Q: What does PBEsol on HSE06 geometries give for vanadium at an interstitial site in Si (charge +2, spin 3/2, about Td symmetry, nucleus: Si with 4 Si at 2.35 to 2.36 Å, 4.53 Å from the atom with the most spin, mean of 12 alike)?
A: The net spin on the atom (in its Voronoi cell) is 0.004 electrons.